Relaxed structures from a DFT study of these cases:
- C on O's site with added H near the interface of amorphous Al2O3 on β-Ga2O3(-201)
- C on O's site near the interface of amorphous Al2O3 on β-Ga2O3(-201)

They can include metastable forms and reference structures, such as a clean host or a free molecule. Learned potentials proposed many of the starting structures, and made any amorphous part.

A periodic cell (Al48CGa60HO161, charge +4, net moment 1 μB), relaxed in r2SCAN:
271
Lattice="10.5862 0 0 0.3246 10.5813 0 0 0 25.3893" pbc="T T T"
Al 0.455 9.927 0.033
Ga 5.962 8.678 0.133
Ga 3.673 6.661 0.218
Ga 7.818 0.142 0.43
Ga 9.872 2.252 0.353
Ga 1.684 4.228 0.45
O 3.369 4.862 0.814
O 5.438 6.948 0.795
O 7.6 9.07 1.038
O 0.977 2.665 1.09
O 6.198 4.02 1.149
O 0.392 5.507 1.079
O 4.756 9.954 1.104
O 9.58 0.467 1.179
O 3.873 1.915 1.234
O 8.385 6.135 1.161
O 6.646 1.435 1.256
O 2.603 7.692 1.284
O 10.48 8.49 1.311
O 1.837 10.428 1.313
O 8.81 3.387 1.405
Ga 6.455 5.883 2.013
Ga 4.335 3.764 2.07
Ga 2.072 1.6 2.228
Ga 1.032 7.183 2.236
Ga 8.687 8.018 2.185
Ga 3.207 9.277 2.155
Ga 5.062 0.794 2.407
Ga 7.265 2.901 2.466
Ga 9.38 4.945 2.471
Ga 10.836 10.11 2.628
O 4.935 5.307 3.13
O 2.76 3.21 3.168
O 7.122 7.357 3.168
O 3.31 0.388 3.29
O 5.5 2.529 3.318
O 7.66 4.64 3.347
O 9.889 6.713 3.264
O 2.055 6.045 3.447
O 4.274 8.205 3.434
O 1.484 8.833 3.41
O 0.624 1.069 3.504
O 9.26 9.44 3.474
O 6.441 10.269 3.523
O 8.308 1.78 3.613
O 10.503 3.937 3.594
Ga 3.778 6.503 3.93
Ga 5.983 8.54 3.997
Ga 7.789 0.106 4.134
Ga 10.001 2.263 4.138
Ga 1.65 4.361 4.053
Ga 3.182 0.539 5.127
Ga 9.75 6.886 5.119
Ga 5.361 2.671 5.153
Ga 7.548 4.785 5.178
Ga 1.385 8.964 5.235
O 4.869 0.996 5.73
O 7.043 3.114 5.767
O 9.236 5.227 5.762
O 0.816 7.317 5.791
O 3.051 9.472 5.789
O 4.218 3.855 5.94
O 1.472 4.504 5.936
O 6.404 5.983 5.929
O 3.656 6.634 5.863
O 5.873 8.737 5.906
O 7.686 0.269 5.996
O 2.052 1.728 5.958
O 9.85 2.382 6.008
O 8.621 8.053 5.992
O 10.803 10.16 6.031
Ga 2.662 3.273 6.933
Ga 4.842 5.41 6.895
Ga 1.895 6.248 6.935
Ga 7.05 7.484 6.932
Ga 4.096 8.369 6.924
Ga 6.244 10.504 6.918
Ga 0.518 1.145 6.96
Ga 8.086 2.039 6.962
Ga 10.278 4.156 6.972
Ga 9.234 9.592 6.97
O 9.276 0.766 8.033
O 6.54 1.458 8.018
O 0.896 2.906 7.987
O 3.102 5.042 7.966
O 0.345 5.674 8.026
O 5.286 7.155 7.963
O 2.52 7.792 7.975
O 7.477 9.272 8.007
O 4.745 9.899 8.013
O 8.734 3.545 8.057
O 3.673 2.221 8.207
O 5.879 4.385 8.205
O 1.515 0.102 8.27
O 8.062 6.458 8.262
O 10.182 8.625 8.381
Ga 3.24 0.518 8.731
Ga 5.365 2.702 8.663
Ga 7.579 4.77 8.781
Ga 9.775 6.873 8.776
Ga 1.368 8.976 8.752
Ga 9.174 1.129 9.787
Ga 0.777 3.079 9.818
Ga 2.965 5.192 9.802
Ga 5.168 7.277 9.803
Ga 7.163 9.414 9.772
O 2.449 3.528 10.405
O 4.638 5.646 10.438
O 0.254 1.404 10.464
O 6.847 7.759 10.462
O 5.78 0.078 10.578
O 3.109 0.678 10.62
O 7.975 2.215 10.627
O 5.214 2.88 10.569
O 10.195 4.253 10.624
O 4.015 8.475 10.588
O 1.24 9.087 10.647
O 7.453 4.926 10.677
O 1.825 6.36 10.657
O 9.687 7.032 10.681
O 8.695 10.177 10.91
Ga 6.337 1.695 11.459
Ga 1.391 0.28 11.578
Ga 3.478 2.477 11.604
Ga 2.52 7.855 11.634
Ga 4.61 9.992 11.629
Ga 8.674 3.719 11.696
Ga 5.664 4.609 11.665
Ga 0.296 5.73 11.661
Ga 7.91 6.628 11.665
Ga 10.262 8.588 11.802
C 7.942 0.043 12.111
O 2.908 9.611 12.65
O 4.807 1.201 12.684
O 2.022 1.801 12.661
O 6.931 3.265 12.742
O 4.147 3.96 12.665
O 6.357 6.068 12.722
O 8.622 8.1 12.721
O 10.834 10.205 12.681
O 9.739 2.594 12.833
O 1.322 4.678 12.849
O 9.132 5.415 12.763
O 5.684 8.907 12.811
O 3.489 6.844 12.938
O 0.772 7.47 12.853
Ga 9.367 0.887 13.311
Ga 0.853 3.014 13.396
Ga 7.379 9.246 13.384
Ga 2.982 5.16 13.463
Ga 5.17 7.265 13.473
H 6.698 1.421 13.928
Al 2.762 9.736 14.418
Al 4.53 1.227 14.455
Al 6.925 3.561 14.521
Al 9.166 5.558 14.587
Al 0.614 7.623 14.667
O 6.349 1.727 14.782
O 4.418 10.179 14.897
O 8.581 3.937 15.044
O 1.281 0.271 15.134
O 9.029 0.908 15.108
O 0.209 5.967 15.139
O 0.73 2.93 15.219
O 5.677 4.576 15.242
O 2.198 8.252 15.184
O 7.257 9.581 15.179
O 2.893 5.071 15.268
O 8.029 6.725 15.323
O 5.347 7.418 15.306
O 3.536 2.348 15.358
O 10.012 8.743 15.423
Al 1.842 1.741 16.02
Al 6.45 6.158 15.992
Al 7.358 0.644 16.144
Al 4.062 3.939 16.129
Al 5.557 9.096 16.139
Al 9.651 2.81 16.223
Al 10.536 10.356 16.153
Al 1.384 5.166 16.462
Al 8.514 8.259 16.465
O 7.906 2.308 16.912
O 5.65 0.211 16.974
Al 2.375 8.34 16.993
O 0.067 1.385 17.104
O 10.502 4.188 17.203
O 3.982 9.102 17.241
O 1.534 6.799 17.337
O 6.761 8.105 17.311
O 8.718 10.197 17.261
O 2.67 4.176 17.43
O 6.959 5.266 17.411
O 2.596 1.07 17.54
O 1.054 9.486 17.46
O 5.111 3.499 17.67
O 9.341 7.18 17.728
Al 4.107 0.192 17.898
Al 6.984 3.398 18.081
Al 1.074 0.468 18.294
Al 8.257 5.906 18.402
Al 3.821 4.099 18.745
Al 0.376 7.385 18.691
Al 7.747 0.429 18.849
Al 10.242 4.08 18.942
O 8.486 4.194 18.963
O 6.679 1.866 19.147
Al 6.599 8.211 19.121
O 4.403 0.431 19.638
O 10.684 5.747 19.568
O 2.054 7.898 19.623
O 4.154 5.559 19.655
O 7.496 6.776 19.73
O 4.895 8.316 19.694
O 7.525 9.569 19.738
O 9.148 0.628 19.905
O 0.486 2.836 19.857
O 10.254 8.627 19.922
O 1.132 0.162 19.957
O 3.489 2.906 19.995
Al 3.575 7.163 20.134
Al 5.233 2.054 20.276
Al 1.958 3.058 20.842
Al 4.432 9.705 20.789
O 5.82 3.705 20.926
Al 1.248 9.113 20.908
Al 10.578 1.264 20.973
Al 8.992 9.569 20.986
Al 5.019 5.282 21.332
Al 0.316 5.796 21.33
Al 7.969 6.467 21.422
O 1.661 4.651 21.671
O 9.232 5.216 21.833
O 4.064 6.844 21.805
O 2.921 9.424 21.757
O 10.588 10.218 21.934
O 5.397 1.456 21.959
O 1.564 1.807 21.97
O 0.867 7.35 21.967
O 8.642 8.009 21.953
O 6.385 6.225 22.074
O 5.555 9.294 22.072
O 9.479 2.185 22.207
O 8.128 10.563 22.311
O 4.276 4.369 22.729
Al 6.14 0.056 22.764
Al 5.6 3.114 22.758
Al 5.466 7.626 22.84
Al 8.878 3.717 22.902
Al 2.652 4.75 23.181
Al 9.239 0.643 23.256
O 7.182 3.688 23.474
Al 3.101 9.405 23.569
Al 1.737 1.712 23.708
Al 0.97 7.369 23.728
Al 8.617 8.247 23.732
O 6.905 7.938 23.998
O 3.051 0.522 24.102
O 2.056 3.401 24.157
O 2.184 6.136 24.191
O 9.867 7.008 24.236
O 4.258 8.15 24.188
O 1.513 8.952 24.246
O 0.222 1.022 24.355
O 5.266 2.399 24.397
O 9.751 4.12 24.403
O 9.398 9.71 24.402
O 6.191 10.48 24.509
O 8.253 1.658 24.665
Al 6.807 2.875 25.143
Al 4.481 0.963 25.152
Al 9.578 5.628 25.302

A periodic cell (Al48CGa60HO161, net moment 1 μB), relaxed in r2SCAN:
271
Lattice="10.5862 0 0 0.3246 10.5813 0 0 0 25.3893" pbc="T T T"
Al 0.47 9.927 0.033
Ga 5.972 8.679 0.123
Ga 3.677 6.662 0.214
Ga 9.877 2.258 0.346
Ga 7.833 0.144 0.425
Ga 1.686 4.242 0.431
O 3.377 4.86 0.81
O 5.445 6.945 0.784
O 7.6 9.08 1.038
O 0.981 2.679 1.078
O 6.198 4.019 1.147
O 0.398 5.521 1.065
O 4.762 9.958 1.096
O 9.589 0.476 1.179
O 3.877 1.914 1.225
O 8.381 6.128 1.153
O 6.65 1.434 1.258
O 2.604 7.7 1.272
O 10.48 8.504 1.31
O 1.847 10.436 1.306
O 8.801 3.386 1.403
Ga 6.451 5.886 2.017
Ga 4.335 3.766 2.068
Ga 2.072 1.61 2.224
Ga 1.029 7.197 2.231
Ga 8.682 8.037 2.193
Ga 3.204 9.286 2.158
Ga 5.06 0.796 2.412
Ga 7.262 2.902 2.474
Ga 9.362 4.957 2.476
Ga 10.827 10.125 2.633
O 4.928 5.314 3.121
O 7.113 7.368 3.149
O 2.758 3.223 3.154
O 9.88 6.731 3.25
O 3.312 0.401 3.294
O 5.493 2.535 3.319
O 7.648 4.64 3.356
O 2.057 6.05 3.412
O 4.28 8.207 3.405
O 1.48 8.846 3.399
O 0.616 1.093 3.474
O 9.238 9.472 3.461
O 6.44 10.276 3.527
O 8.303 1.785 3.619
O 10.505 3.943 3.561
Ga 3.771 6.514 3.929
Ga 1.644 4.376 4.043
Ga 5.98 8.543 4.01
Ga 9.999 2.278 4.145
Ga 7.775 0.123 4.184
Ga 3.172 0.562 5.148
Ga 9.728 6.916 5.119
Ga 5.34 2.693 5.16
Ga 7.527 4.796 5.204
Ga 1.359 8.986 5.237
O 9.23 5.244 5.725
O 4.865 1.02 5.76
O 7.017 3.119 5.8
O 3.625 6.661 5.843
O 0.816 7.319 5.751
O 3.039 9.477 5.751
O 1.999 1.76 5.9
O 1.45 4.542 5.912
O 6.378 6.038 5.876
O 8.581 8.111 5.917
O 5.84 8.76 5.895
O 10.748 10.203 5.945
O 7.617 0.34 6.045
O 9.83 2.422 5.993
O 4.199 3.878 5.951
Ga 0.477 1.163 6.95
Ga 2.583 3.308 6.907
Ga 4.809 5.491 6.871
Ga 7.037 7.523 6.929
Ga 4.066 8.402 6.946
Ga 8.095 2.075 7.023
Ga 10.248 4.186 6.987
Ga 1.867 6.275 6.962
Ga 9.222 9.61 6.973
Ga 6.213 10.484 6.962
O 9.29 0.79 7.991
O 0.865 2.936 7.98
O 8.69 3.616 8.009
O 3.086 5.059 7.983
O 0.332 5.689 8.012
O 5.26 7.191 7.965
O 2.509 7.809 7.965
O 7.457 9.264 7.979
O 4.688 9.942 7.975
O 3.573 2.218 8.127
O 5.881 4.496 8.13
O 1.495 0.077 8.186
O 6.466 1.561 8.234
O 8.088 6.484 8.191
O 10.243 8.568 8.243
Ga 5.15 2.927 8.564
Ga 3.181 0.525 8.755
Ga 7.571 4.835 8.803
Ga 9.779 6.878 8.816
Ga 1.367 8.978 8.796
Ga 9.373 0.83 9.836
Ga 0.804 3.088 9.849
Ga 5.144 7.257 9.845
Ga 7.438 9.199 9.83
Ga 2.974 5.183 9.863
Ga 6.537 1.491 10.247
O 0.412 1.369 10.393
O 2.513 3.486 10.403
O 4.677 5.582 10.446
O 6.865 7.596 10.42
O 5.265 2.81 10.478
O 9.035 9.827 10.477
O 3.134 0.638 10.6
O 8.211 2.081 10.569
O 10.219 4.264 10.639
O 4 8.457 10.629
O 6.229 10.411 10.551
O 7.482 4.894 10.657
O 1.819 6.371 10.667
O 9.663 7.027 10.684
O 1.24 9.119 10.657
Ga 1.355 0.292 11.68
Ga 3.541 2.386 11.666
Ga 8.668 3.679 11.683
Ga 5.75 4.537 11.739
Ga 0.266 5.783 11.69
Ga 2.459 7.889 11.672
Ga 10.091 8.752 11.738
Ga 4.636 10.01 11.656
Ga 7.897 6.65 11.768
H 6.714 1.242 12.5
O 1.972 1.83 12.637
O 4.173 3.929 12.648
O 10.653 10.356 12.641
O 4.527 1.088 12.7
O 7.041 3.499 12.748
O 6.33 6.093 12.735
O 8.485 8.246 12.679
O 2.837 9.596 12.688
O 9.756 2.623 12.825
O 9.166 5.484 12.785
O 0.687 7.569 12.823
O 5.661 8.884 12.82
O 1.327 4.706 12.859
O 3.457 6.843 12.965
C 7.221 0.771 13.315
Ga 9.154 0.977 13.37
Ga 0.845 3.029 13.396
Ga 3.011 5.128 13.444
Ga 7.313 9.424 13.444
Ga 5.152 7.272 13.485
Al 4.664 1.099 14.436
Al 7.043 3.366 14.488
Al 2.829 9.687 14.455
O 6.557 1.475 14.574
Al 9.216 5.498 14.597
Al 0.614 7.632 14.637
O 4.503 10.056 14.936
O 8.677 3.862 15.045
O 0.26 5.958 15.132
O 1.373 0.23 15.178
O 9.205 0.973 15.249
O 0.832 2.913 15.232
O 5.764 4.386 15.228
O 2.216 8.207 15.202
O 2.965 5.001 15.26
O 8.062 6.629 15.341
O 5.373 7.304 15.34
O 7.327 9.39 15.332
O 3.661 2.239 15.369
O 10.042 8.736 15.453
Al 6.479 5.991 15.893
Al 1.934 1.708 16.021
Al 4.125 3.846 16.101
Al 7.397 0.594 16.156
Al 9.707 2.705 16.191
Al 5.617 8.998 16.189
Al 10.601 10.343 16.18
Al 1.412 5.119 16.444
Al 8.49 8.243 16.435
O 7.862 2.302 16.872
O 5.671 0.194 16.962
Al 2.398 8.287 17.012
O 0.158 1.378 17.161
O 10.522 4.15 17.183
O 4.014 9.042 17.28
O 8.754 10.214 17.315
O 2.685 4.112 17.416
O 6.935 5.23 17.405
O 1.554 6.748 17.363
O 6.779 8.08 17.391
O 1.11 9.457 17.471
O 2.662 1.038 17.562
O 5.119 3.471 17.683
O 9.34 7.149 17.715
Al 4.155 0.147 17.892
Al 6.987 3.369 18.054
Al 1.135 0.43 18.308
Al 8.237 5.895 18.367
Al 3.828 4.073 18.731
Al 0.355 7.373 18.703
Al 7.815 0.45 18.893
Al 10.253 4.06 18.912
O 8.495 4.186 18.942
O 6.684 1.865 19.144
Al 6.649 8.207 19.155
O 4.434 0.401 19.646
O 10.723 5.702 19.562
O 2.129 7.876 19.621
O 4.183 5.522 19.665
O 7.516 6.742 19.739
O 4.944 8.286 19.734
O 7.558 9.569 19.765
O 9.166 0.643 19.936
O 0.495 2.833 19.863
O 10.325 8.547 19.929
O 1.197 0.144 19.973
O 3.514 2.89 20.005
Al 3.621 7.135 20.132
Al 5.264 2.032 20.266
Al 1.968 3.031 20.831
Al 4.441 9.68 20.789
Al 10.556 1.239 20.926
Al 1.256 9.071 20.855
Al 9.092 9.551 20.908
O 5.847 3.685 20.955
Al 5.053 5.26 21.339
Al 0.347 5.781 21.312
Al 8.01 6.454 21.419
O 1.691 4.626 21.668
O 9.262 5.197 21.842
O 4.098 6.814 21.815
O 2.94 9.394 21.763
O 8.669 7.991 21.945
O 10.63 10.197 21.942
O 5.434 1.439 21.963
O 1.587 1.792 21.968
O 0.925 7.29 21.998
O 6.422 6.209 22.084
O 5.564 9.283 22.084
O 9.514 2.178 22.245
O 8.166 10.506 22.338
O 4.307 4.361 22.75
Al 6.179 0.032 22.751
Al 5.629 3.097 22.757
Al 5.493 7.612 22.835
Al 8.907 3.701 22.905
Al 9.276 0.62 23.231
Al 2.674 4.739 23.171
O 7.205 3.682 23.487
Al 3.109 9.393 23.557
Al 1.748 1.702 23.694
Al 0.986 7.35 23.734
Al 8.634 8.272 23.693
O 6.925 7.94 24
O 3.064 0.511 24.1
O 2.075 3.391 24.151
O 2.201 6.112 24.208
O 9.874 7.02 24.242
O 4.272 8.142 24.185
O 1.531 8.934 24.26
O 0.245 1.01 24.365
O 5.283 2.393 24.4
O 9.765 4.122 24.415
O 9.424 9.708 24.417
O 6.204 10.477 24.502
O 8.264 1.656 24.673
Al 4.495 0.954 25.147
Al 6.824 2.869 25.15
Al 9.581 5.639 25.299

A periodic cell (Al48CGa60HO161, net moment 1 μB), relaxed in r2SCAN:
271
Lattice="10.5862 0 0 0.3246 10.5813 0 0 0 25.3893" pbc="T T T"
Al 0.471 9.926 0.034
Ga 5.971 8.676 0.126
Ga 3.684 6.651 0.219
Ga 7.834 0.139 0.425
Ga 9.884 2.249 0.353
Ga 1.698 4.23 0.445
O 3.386 4.849 0.824
O 5.453 6.933 0.784
O 7.609 9.069 1.034
O 0.993 2.665 1.085
O 0.408 5.509 1.073
O 4.767 9.947 1.102
O 9.596 0.464 1.183
O 3.887 1.907 1.235
O 6.21 4.012 1.156
O 8.393 6.125 1.161
O 6.654 1.428 1.261
O 2.612 7.686 1.28
O 10.493 8.485 1.308
O 1.854 10.422 1.312
O 8.817 3.381 1.41
Ga 6.461 5.875 2.021
Ga 4.346 3.753 2.088
Ga 2.083 1.593 2.231
Ga 1.045 7.178 2.243
Ga 8.696 8.015 2.183
Ga 3.216 9.268 2.166
Ga 5.07 0.784 2.418
Ga 7.274 2.891 2.481
Ga 9.384 4.939 2.482
Ga 10.845 10.104 2.631
O 4.945 5.3 3.131
O 2.77 3.201 3.166
O 7.126 7.35 3.151
O 3.319 0.378 3.294
O 5.507 2.52 3.33
O 9.9 6.707 3.253
O 7.668 4.63 3.358
O 2.079 6.021 3.423
O 4.294 8.176 3.407
O 1.492 8.822 3.401
O 0.634 1.069 3.486
O 9.261 9.437 3.453
O 6.459 10.244 3.501
O 8.331 1.756 3.594
O 10.53 3.919 3.564
Ga 3.789 6.488 3.957
Ga 5.992 8.524 4.011
Ga 10.014 2.256 4.147
Ga 1.665 4.35 4.071
Ga 7.795 0.093 4.151
Ga 9.757 6.875 5.125
Ga 3.19 0.517 5.153
Ga 5.372 2.648 5.188
Ga 7.559 4.763 5.21
Ga 1.379 8.948 5.243
O 4.895 0.957 5.702
O 7.071 3.075 5.743
O 9.268 5.199 5.713
O 0.851 7.271 5.731
O 3.067 9.422 5.727
O 1.496 4.487 5.933
O 6.405 5.955 5.942
O 3.666 6.6 5.862
O 8.606 8.042 5.936
O 5.863 8.695 5.887
O 7.68 0.253 5.989
O 2.06 1.716 5.957
O 9.872 2.387 5.992
O 4.225 3.839 5.95
O 10.786 10.163 5.959
Ga 4.85 5.386 6.95
Ga 4.092 8.344 6.928
Ga 0.501 1.129 6.975
Ga 8.103 2.026 7.007
Ga 2.673 3.251 6.976
Ga 10.287 4.145 6.983
Ga 1.896 6.232 6.957
Ga 7.053 7.473 6.954
Ga 9.232 9.579 6.967
Ga 6.248 10.475 6.959
O 2.516 7.782 7.944
O 4.695 9.89 7.93
O 9.314 0.769 7.981
O 6.538 1.443 7.997
O 0.919 2.905 7.989
O 8.726 3.581 7.99
O 3.105 5.025 7.992
O 0.345 5.665 7.995
O 5.27 7.122 7.978
O 7.461 9.206 7.959
O 1.535 0.055 8.193
O 3.715 2.185 8.207
O 5.896 4.331 8.219
O 8.081 6.406 8.225
O 10.256 8.528 8.217
Ga 3.235 0.489 8.753
Ga 5.39 2.662 8.76
Ga 7.583 4.743 8.838
Ga 9.775 6.847 8.797
Ga 1.372 8.959 8.774
Ga 9.2 0.934 9.831
Ga 0.798 3.056 9.85
Ga 7.344 9.295 9.809
Ga 2.975 5.159 9.864
Ga 5.145 7.245 9.851
O 0.3 1.372 10.387
O 2.504 3.469 10.404
O 4.672 5.569 10.445
O 6.851 7.645 10.416
O 8.979 9.857 10.432
O 6.046 10.475 10.386
O 8.049 2.22 10.48
O 3.069 0.627 10.597
O 10.231 4.287 10.588
O 1.817 6.358 10.642
O 3.963 8.43 10.595
O 1.22 9.104 10.626
O 5.339 2.747 10.658
O 7.454 4.869 10.719
O 9.653 7.026 10.655
Ga 6.486 1.342 11.281
Ga 1.326 0.292 11.622
Ga 8.725 3.688 11.64
Ga 4.585 9.972 11.63
Ga 3.515 2.39 11.666
Ga 0.26 5.806 11.675
Ga 7.879 6.656 11.741
Ga 2.427 7.886 11.663
Ga 10.051 8.775 11.691
Ga 5.698 4.539 11.751
O 1.956 1.823 12.627
O 10.712 10.311 12.648
O 4.575 1.112 12.665
O 4.141 3.94 12.673
O 9.146 5.466 12.748
O 6.314 6.069 12.727
O 8.499 8.19 12.689
O 2.841 9.604 12.663
C 7.416 0.615 12.773
O 9.759 2.633 12.796
O 1.311 4.716 12.84
O 0.674 7.569 12.781
O 5.647 8.893 12.802
O 3.452 6.85 12.939
H 7.027 2.451 12.957
O 7.04 3.445 13.011
Ga 9.185 0.955 13.334
Ga 0.839 3.04 13.387
Ga 7.327 9.449 13.383
Ga 2.98 5.157 13.455
Ga 5.145 7.281 13.473
Al 4.635 1.213 14.442
Al 2.783 9.765 14.429
Al 9.178 5.57 14.562
Al 0.561 7.709 14.594
O 6.264 1.696 14.919
O 4.442 10.159 14.935
Al 7.035 3.331 15.002
O 8.725 3.962 15.073
O 0.215 6.044 15.111
O 1.312 0.29 15.168
O 9.143 1.079 15.204
O 0.81 2.966 15.22
O 2.157 8.279 15.164
O 5.709 4.526 15.328
O 2.911 5.074 15.266
O 8.011 6.693 15.321
O 5.314 7.385 15.323
O 7.262 9.47 15.283
O 3.556 2.33 15.358
O 9.976 8.81 15.421
Al 1.906 1.754 16.006
Al 6.424 6.12 15.968
Al 7.225 0.67 16.119
Al 4.08 3.918 16.118
Al 9.73 2.803 16.15
Al 5.546 9.071 16.16
Al 10.491 10.431 16.176
Al 1.386 5.203 16.438
Al 8.439 8.263 16.367
O 7.73 2.516 16.747
Al 2.322 8.361 16.967
O 5.619 0.14 17.06
O 0.085 1.449 17.159
O 10.53 4.218 17.187
O 6.741 8.078 17.34
O 3.935 9.074 17.27
O 8.685 10.37 17.275
O 2.667 4.206 17.433
O 6.92 5.3 17.447
O 1.511 6.822 17.353
O 1.025 9.517 17.457
O 2.603 1.079 17.565
O 5.089 3.512 17.72
O 9.311 7.216 17.698
Al 4.079 0.158 17.916
Al 6.946 3.454 18.093
Al 1.065 0.482 18.297
Al 8.252 5.941 18.377
Al 3.799 4.121 18.747
Al 0.328 7.429 18.694
Al 7.782 0.471 18.893
Al 10.248 4.097 18.908
O 8.491 4.223 18.947
O 6.684 1.905 19.127
Al 6.627 8.234 19.118
O 10.692 5.749 19.558
O 2.103 7.911 19.636
O 4.394 0.445 19.663
O 4.169 5.565 19.677
O 7.508 6.786 19.737
O 4.927 8.329 19.72
O 7.541 9.585 19.75
O 9.14 0.664 19.935
O 0.475 2.864 19.864
O 10.304 8.58 19.936
O 1.169 0.179 19.962
O 3.492 2.932 20.017
Al 3.604 7.178 20.132
Al 5.248 2.065 20.253
Al 1.947 3.054 20.834
Al 4.43 9.713 20.795
Al 10.533 1.263 20.925
O 5.836 3.717 20.947
Al 1.242 9.107 20.852
Al 9.072 9.575 20.907
Al 5.038 5.293 21.338
Al 0.332 5.812 21.309
Al 7.997 6.482 21.413
O 1.67 4.649 21.673
O 9.248 5.221 21.843
O 4.092 6.854 21.816
O 2.928 9.425 21.767
O 8.661 8.012 21.95
O 10.619 10.223 21.943
O 5.435 1.468 21.955
O 1.574 1.812 21.97
O 0.914 7.309 22.008
O 6.412 6.23 22.082
O 5.553 9.31 22.089
O 9.503 2.196 22.249
O 8.157 10.529 22.337
Al 6.171 0.06 22.752
Al 5.623 3.122 22.753
O 4.299 4.387 22.751
Al 5.488 7.635 22.834
Al 8.902 3.723 22.904
Al 9.271 0.634 23.232
Al 2.661 4.75 23.171
O 7.202 3.693 23.489
Al 3.11 9.403 23.559
Al 1.745 1.711 23.692
Al 0.988 7.359 23.74
Al 8.633 8.276 23.699
O 6.922 7.95 24.001
O 3.063 0.523 24.105
O 2.073 3.399 24.156
O 2.208 6.122 24.218
O 4.275 8.155 24.194
O 9.876 7.026 24.251
O 1.534 8.942 24.265
O 0.244 1.018 24.369
O 5.28 2.405 24.399
O 9.764 4.131 24.415
O 9.422 9.715 24.416
O 6.206 10.489 24.505
O 8.265 1.661 24.681
Al 4.497 0.963 25.148
Al 6.824 2.871 25.147
Al 9.591 5.642 25.304
